At the PBE level, Zn₄InGaO₇ (space group No. 194) (biaxially strained by -2.4% in the (0001) plane) shows a cell volume per atom of 11.9 Å^3/atom.
According to PBE+D3(BJ), W₂Mo₂Se₃Te₅ (space group No. 6) (uniaxially strained by +1.5% along [010]) has a distance from selenium to the furthest atom in its first coordination sphere of 2.668 angstrom and an average lateral strain of -0.647 %.